Computed values

1. a free-standing (111) film of 5 cation layers cut from polar orthorhombic (Pca21) ZrO2, polar axis c, in-plane lattice relaxed, with areas as cut, with 1 × (OH⁻ added on the positive face and H⁺ added on the negative face) per 46 Å² cell: r2SCAN+rVV10 (remark: not checked against measurements) separation of cation layers 1 and 2 (layer 1 at the face with positive polarization charge) 3.010 angstrom, separation of cation layers 2 and 3 (layer 1 at the face with positive polarization charge) 2.993 angstrom, separation of cation layers 3 and 4 (layer 1 at the face with positive polarization charge) 3.008 angstrom, separation of cation layers 4 and 5 (layer 1 at the face with positive polarization charge) 2.995 angstrom
2. isolated slab with 8 metal-atom layers built from bulk ferroelectric Pca21 HfO$_2$ in the (111) orientation, polar axis along c, clean surfaces: r2SCAN+rVV10 (remark: not checked against measurements) separation of cation layers 1 and 2 (layer 1 at the face with positive polarization charge) 2.945 angstrom, separation of cation layers 2 and 3 (layer 1 at the face with positive polarization charge) 2.958 angstrom, separation of cation layers 3 and 4 (layer 1 at the face with positive polarization charge) 2.959 angstrom, separation of cation layers 4 and 5 (layer 1 at the face with positive polarization charge) 2.959 angstrom, separation of cation layers 5 and 6 (layer 1 at the face with positive polarization charge) 2.958 angstrom, separation of cation layers 6 and 7 (layer 1 at the face with positive polarization charge) 2.956 angstrom
3. a free-standing (001) film of 6 cation layers cut from polar orthorhombic (Pca21) Hf0.5Zr0.5O2, polar axis c, Hf and Zr in alternate planes, with 1 × (F⁻ added on the positive face and H⁺ added on the negative face) per 26 Å² cell: r2SCAN+rVV10 (remark: not checked against measurements) separation of cation layers 1 and 2 (layer 1 at the face with positive polarization charge) 2.390 angstrom, separation of cation layers 2 and 3 (layer 1 at the face with positive polarization charge) 2.510 angstrom, separation of cation layers 3 and 4 (layer 1 at the face with positive polarization charge) 2.513 angstrom, separation of cation layers 4 and 5 (layer 1 at the face with positive polarization charge) 2.539 angstrom, separation of cation layers 5 and 6 (layer 1 at the face with positive polarization charge) 2.497 angstrom